First-principles data

Crystal, Space group, System, Functional, Remark, Result
bare tungsten(110), -, "reaction Mo(MeCp)(CO)2(NO) → Mo(MeCp)(CO)(NO)* + CO* (Mo(MeCp)(CO)2(NO) = dicarbonyl(methylcyclopentadienyl)(nitrosyl)molybdenum), 1.13 nm² cell", optB88-vdW//r2SCAN+rVV10, r2SCAN+rVV10 missed its lab check on barriers, energy of the transition state with respect to the separated reactants -5.57 eV
ligand exchange between IrF6 and SiH3N(CH3)2 to give Ir(N(CH3)2)F5 and SiH3F in the gas phase, -, -, ωB97M-V//ωB97X-D3(BJ), -, "Eckart tunneling factor at the highest transition state (100 °C, quartet path) 1; Eckart tunneling factor at the highest transition state (200 °C, quartet path) 1; Eckart tunneling factor at the highest transition state (300 °C, quartet path) 1; Eckart tunneling factor at the highest transition state (400 °C, quartet path) 1"
a-In–Ga–Zn–O with cation ratio In:Ga:Zn = 1:3:6, -, "O atom (bonded to 1 In, 1 Ga and 2 Zn; 3.04 Å from the defect) at interstitial H (charge +1; as a hydroxyl; nearest metals Zn at 2.5 Å, Zn at 2.7 Å, In at 2.7 Å, Zn at 2.7 Å and Ga at 2.8 Å)", r2SCAN meta-GGA, "not checked against measurements; a learned potential made the glass; includes a lasting rearrangement of the glass; without the cell's charged background, about 0.2 eV higher per unit of positive charge; with the core hole its sign may differ", initial-state ΔBE(O 1s) vs. the O mean in the defect-free film 0.49 eV; change in the atom's initial-state O 1s binding energy on introducing the defect 0.29 eV
NV, P-6m2, "vacancy-mediated migration of copper, on V's site, paired with a vacancy of V", PBEsol on r2SCAN geometries, not checked against measurements; a structure wasn't relaxed in its final electronic state, solute–vacancy binding energy (positive = attractive) 0.31 eV
Ni(CH3N(CH3)CH2CHN(CH3)CH3)Cl2 adsorbed on Ni-terminated δ-Ni2Si(100) (axes b < a < c), -, -, rev-vdW-DF2, "some starts fell apart, so it may be short-lived", "Bader net charge Q_ads -0.77 e; ΔWF on adsorption, 1.57 nm² per adsorbate -0.87 eV; ω_max of the adsorbate (harmonic) 3062 cm⁻¹"
N(Si)2 dangling-bond defect near the Si(001)/Si3N4 interface, -, "0.5 Å into the amorphous Si3N4 from interface 2, total charge 0, reaction: N• + H2 → N-H + H", HISS, "one path at one site in one model; the released atom ends up bonded, not free; a carrier stays in the bands, so the reacting atoms have another charge; not checked against measurements", barrier for the forward reaction 0.29 eV; E_TS − E_FS 1.89 eV; energy change of the reaction (products minus reactants) -1.61 eV
otherwise H-passivated Si(001)-2×1 surface with non-rebonded SB steps, -, "reaction SiH2(g) → SiH2* (addition to dangling bonds; the Si atom bridges the two sites) at two neighbouring atoms of a step's edge (bare Si and bare Si), 4.73 nm² cell", RPBE//r2SCAN+rVV10, r2SCAN+rVV10 missed its lab check on barriers; a barrierless path may exist; a spin crossing wasn't calculated; a structure isn't fully relaxed, E_TS − E(separated reactants) -1.97 eV
a-In–Ga–Zn–O with cation ratio In:Ga:Zn = 1:1:2, -, "O atom (bonded to 1 In and 3 Zn; 3.50 Å from the defect) at an O vacancy holding one H (charge +1; as H on metal; the missing O was bonded to 1 In, 1 Ga and 2 Zn; nearest metals Zn at 1.6 Å, In at 2.0 Å, Ga at 2.5 Å, Zn at 3.1 Å and Zn at 3.3 Å)", HSE06 on r2SCAN geometries, such values missed their lab check; a learned potential made the glass; includes a lasting rearrangement of the glass, electric quadrupole coupling constant C_Q of the O-17 nucleus -1.48 MHz